compound & space group & system & method & remark & result \\
\hline
a-HfO$_2$/a-Al$_2$O$_3$ stack & - & Hf atom (bonded to 5 O at 2.01 to 2.26 Å; 2.0 Å from the defect's centre; 2.1 Å into the amorphous HfO2 from the interface) at an O vacancy (charge +1; spin moment 1 μB; 3.1 Å into the amorphous HfO2 from the interface) in a stack & PBEsol ΔSCF on HSE06 geometries & atoms' shifts narrowly missed their lab check; one small model of the interface; the frozen core made Hf's shifts 21% too large in test molecules & Hf 4f initial-state shift with respect to the average binding energy in the interior of the amorphous HfO$_2$ without the defect 0.65 eV; ΔBE(Hf 4f), final-state component, w.r.t. avg. BE inside defect-free a-HfO$_2$ -0.38 eV \\
amorphous mixed oxide of indium, gallium and zinc in the atomic proportions 1:1:2 & - & O atom (bonded to 1 In, 1 Ga and 2 Zn; 2.76 Å from the defect) at interstitial H (charge +1; as a hydroxyl; nearest metals Ga at 2.3 Å, Zn at 2.4 Å, Zn at 2.5 Å, Zn at 2.6 Å and In at 3.1 Å) & r²SCAN & not checked against measurements; a learned potential made the glass; without the cell's charged background, about 0.2 eV higher per unit of positive charge; with the core hole its sign may differ & initial-state contribution to the O 1s binding energy shift from the average over O atoms in the defect-free film -0.25 eV; initial-state chemical shift of the O 1s XPS binding energy from the same atom's defect-free value 0.14 eV \\
wurtzite GaN & P6$_3$mc & Re-for-Ga substitution (Re$_{\mathrm{Ga}}$), spin magnetic moments of 2 and 1 μB in charge states +2 and +1, respectively & DD-r2SCAN + one-dimensional multiphonon theory with HSE06 coupling & from an extrapolated curve; other routes probably dominate; depends on where the coupling is taken; such values missed their lab check badly, and real capture can be far faster & direct non-radiative multiphonon capture cross-section for electrons at 300 K, defect initially in charge state +2 4.8e-18 cm² \\
amorphous Ta2O5 with 4.7 OH per nm² & - & HfCl4 adsorbed on a full inhibitor layer of acetic acid (bound by AcOH + OH* → C2H3O2* + H2O; 3.9 per nm²), less one molecule per cell,, 1.27 nm² cell, gas at 10 Pa & transition-state theory on ωB97M-V//r2SCAN+rVV10 & not checked against measurements; one patch of a glass that a learned potential made; the slab has a lower form; with estimated vibrations & log10 of the equilibrium fractional coverage of the molecular (non-dissociated) precursor state at 250 °C, ignoring its reactions 0.0 \\
Br substituting for one Al atom at a depth of 4.9 Å in Al/Sc-terminated Al$_3$Sc(111) & - & - & BEEF-vdW on rescaled rev-vdW-DF2 geometries & the same calculation in rev-vdW-DF2 missed its lab check on pure metals & Br_Al defect formation energy with chemical potentials fixed by gas-phase HBr minus ½ H$_2$ for Br and the elemental solid for Al 1.98 eV \\
Si0.5Ge0.5(100)-(2×1), with one H on each dimer atom, after replacing 6.5 H per nm² by I & - & removal of one surface atom as SiI(g), 1.23 nm² cell & HSE06//r2SCAN+rVV10 & not checked against measurements; an upper bound; one random arrangement of the alloy & energy required for removal at the least strongly held site found, any ligands being taken from the surface 4.85 eV \\
clean Al(111) & - & reaction MoCl5 → MoCl4* + Cl* (dissociative adsorption), lateral cell area of 1.10 nm² & r2SCAN+rVV10 & not checked against measurements & E$_{ads}$ of the unreacted molecule (negative = bound) -3.82 eV; reaction energy from separated reactants to product -4.10 eV; reaction energy ΔE, separated reactants → product, at the most favorable site found -4.26 eV \\
dangling bond on an N atom bonded to two Si and one Ga, near Si$_3$N$_4$/polar-GaN interfaces & - & 1.1 Å into the amorphous Si3N4 from interface 1, the Ga face, (0001), of GaN against Si3N4, total charge 0, reaction: N• + H2 → N-H + H & HISS & one path at one site in one model; the released atom ends up bonded, not free; an end point may not be fully relaxed; not checked against measurements & initial-state energy on the reaction path, measured from the bare neutral dangling bond and isolated H$_2$ 1.84 eV; total-energy change from separated reactants to separated products 0.20 eV \\
tetragonal (P42/nmc) Hf0.5Zr0.5O2 with La on 12.5% of the cation sites and compensating vacancies on 3.12% of the O sites & - & clamped to the polar phase's (111) plane at +2% biaxial strain, in its own lowest orientation, one quasi-random Hf14Zr14La4O62 cell & LDA & not checked against measurements; the tetragonal cell is distorted, and is tetragonal only on average & tr(ε$_∞$)/3 5.23 \\
HfZrO4 & Pc & Cu on Hf's site, polar orthorhombic phase, Hf and Zr in alternate (001) planes, charge -2, spin 1/2, about C1 symmetry, nucleus: Hf with 7 O at 2.04 to 2.30 Å, 3.65 Å from the atom with the most spin & HSE & - & Voronoi spin population of the atom 0.001 electrons; integrated d spin density inside the atomic PAW sphere 0.001 electrons \\
gaseous MoCl4(PMe3)2⁻ & - & quartet, anion of: tetrachlorobis(trimethylphosphine)molybdenum & ωB97X-D3(BJ) & - & shortest center-to-ligand Mo-Cl distance 2.424 angstrom; longest Mo–Cl distance from the central atom to a ligand 2.437 angstrom; molybdenum–phosphorus distance (centre to ligand) 2.497 angstrom; smallest Cl–Mo–Cl valence angle 90 °; largest Cl–Mo–Cl bond angle 178 °; smallest ∠(Cl–Mo–P) 85 ° \\
Pca21-phase ZrO$_2$ with lanthanum on 6.25% of its cation sites, 1.56% of its O sites vacant to compensate and a further 1.56% vacant without compensation & - & mechanically free, single Zr$_{30}$La$_2$O$_{62}$ SQS, monodomain, long axis as 1, polarization as 3, sign of P taken from the fluorite reference & r²SCAN & not checked against measurements; the gap is narrow, which makes responses unsure & piezoelectric tensor element e33 -1.63 C m⁻²; piezoelectric tensor element e31 -1.86 C m⁻²; piezoelectric tensor element e32 -1.98 C m⁻²; piezoelectric tensor element e15 -0.34 C m⁻²; piezoelectric tensor element e24 0.66 C m⁻² \\
a-InGaZnO$_4$ (cooling rate 270 K/ps) & - & O atom (bonded to 2 In, 1 Ga and 1 Zn; to 1 In, 1 Ga and 1 Zn without the defect; 3.55 Å from the defect) at an O vacancy holding one H (charge +1; as H on metal; the missing O was bonded to 2 In and 2 Zn; nearest metals In at 1.9 Å, In at 2.4 Å, Zn at 2.8 Å, Zn at 2.8 Å and Zn at 3.0 Å) & LAK on r2SCAN geometries & such values missed their lab check; a learned potential made the glass & C_Q(¹⁷O) 1.85 MHz \\
Ru & P63/mmc & free-standing 1.35 nm thick (11-20) film, 10 atomic layers & r²SCAN & magnetic here, unlike the bulk, perhaps spuriously; functionals differ widely on its moments & electronic density of states at the Fermi energy, N(E$_F$) 0.934 states/(eV atom) \\
two-atom system of uncharged F and Zn in free space & - & lowest electronic state found, unrestricted calculation & scalar-relativistic r2SCAN & - & ⟨S**2⟩ at r = 0.45 Å 0.75; ⟨S**2⟩ at r = 0.5 Å 0.75; ⟨S**2⟩ at r = 0.6 Å 0.75; ⟨S**2⟩ at r = 0.7 Å 0.75; ⟨S**2⟩ at r = 0.8 Å 0.75; ⟨S**2⟩ at r = 0.9 Å 0.75 \\
β-phase Si$_3$N$_4$ (0001) surface with areal densities of 6.0 NH$_2$/nm² and 6.0 NH/nm² & - & band of the antisymmetric Si-N stretch of NH bonded to two Si (mixed with the bend of NH bonded to two Si; motion of the slab's own bonds; 9 modes per cell), A$_{cell}$ = 1.5 nm² & GGA-PBEsol & - & mean bond length ⟨r⟩ of the stretching bonds 1.718 angstrom \\
the gas-phase reaction WF6(OMe2) → WF6 + Me2O & - & - & ωB97M(2)//PBE0-D3(BJ) & this method missed its lab check; a ligand is only loosely held & bond dissociation enthalpy (BDE) at 298 K 9.4 kJ mol⁻¹ \\
Mo & Im-3m & interstitial C at the 1/2⟨111⟩ edge dislocation, Burgers vector 1/2⟨111⟩, line along ⟨112⟩, glide plane (110), one defect per 7.7 Å of line & GGA-PBEsol & - & C nearest-neighbour distance in bulk 1.95 angstrom; Löwdin atomic charge on C (bulk) -0.70 e \\
a-SiO$_2$ with a surface OH coverage of 4.1 per nm² & - & reaction C5H9O2* + H2O → tBuCOOH + OH* at a full inhibitor layer of pivalic acid (bound by tBuCOOH + OH* → C5H9O2* + H2O; 2.8 per nm²), 1.45 nm² surface unit cell, gas-phase pressure of 10 Pa & transition-state theory on r2SCAN+rVV10 & this method missed its lab check on layers' densities and losses; a higher saddle may lie on the way; one patch of a glass that a learned potential made; the loss may only thin the layer; the slab has a lower form & log10(net TOF / s⁻¹) at 150 °C, without competing reactions -2.9; log10(net TOF / s⁻¹) at 250 °C, without competing reactions -2.3; log10(net TOF / s⁻¹) at 350 °C, without competing reactions -1.9; log10(net TOF / s⁻¹) at 450 °C, without competing reactions -1.5 \\
ferroelectric LiTaO$_3$ & R3c & B-for-O substitution (B$_{\mathrm{O}}$) & HSE & - & shortest B–O bond length, q = +5 1.36 angstrom; displacement of B from the lattice site in charge state +5 1.55 angstrom; shortest B–O bond length, q = +3 1.37 angstrom; displacement of B from the lattice site in charge state +3 1.67 angstrom; shortest B–O bond length, q = -1 1.44 angstrom; displacement of B from the lattice site in charge state -1 1.52 angstrom \\
the gas-phase silylation Ti(CH3)Cl3 + Si2H6 → Ti(SiH3)(CH3)Cl2 + SiH3Cl & - & - & ωB97X-D3(BJ) & - & r_Ti–Si (new bond in product 1) 2.53 angstrom; Mayer bond order of the new Ti-Si bond in the first product 0.95; q$_{Hirshfeld}$(Ti) in product 1 0.40 e; interatomic distance R(Si-Cl) of the newly created bond in the second product 2.05 angstrom; Mayer bond order of the second product's new silicon–chlorine bond 1.13; Si Hirshfeld charge (product 2) 0.34 e \\
3C-SiC & - & Au-for-C substitution (Au$_{\mathrm{C}}$), q = +3, no scattering by free electrons or holes & HSE06 (partly with r2SCAN force constants) + T-matrix and Boltzmann transport & the same calculation in r2SCAN missed its lab check on dopants that give free carriers; the defect's scattering is probably a little low; from a small supercell, whose images affect the defect strongly & k$_L$ (300 K, defect conc. 1e17 cm⁻³) 537 W/(m K); κ$_{ph}$ (T = 300 K, n$_{def}$ = 1 × 10¹⁸ cm⁻³) 513 W/(m K); lattice thermal conductivity at 300 K for a defect concentration of 1 × 10¹⁹ cm⁻³ 400 W/(m K); phonon thermal conductivity at 300 K and a defect density of 1 × 10²⁰ cm⁻³ 162 W/(m K) \\
adsorbed SiHCl$_3$ on Cu(111) & - & - & detailed balance with unit sticking on optB88-vdW//rev-vdW-DF2 & the same calculation in rev-vdW-DF2 missed its lab check on binding energies & log10(k$_{des}$/s⁻¹) at 200 °C 11.2; log10(k$_{des}$/s⁻¹) at 300 °C 12.0; log10(k$_{des}$/s⁻¹) at 400 °C 12.4 \\
bare Co(0001) & - & reaction MoO2Br2 → MoO2Br* + Br*, 0.84 nm² cell & optB88-vdW//r2SCAN+rVV10 & r2SCAN+rVV10 missed its lab check on barriers & energy of the transition state with respect to the separated reactants -2.68 eV \\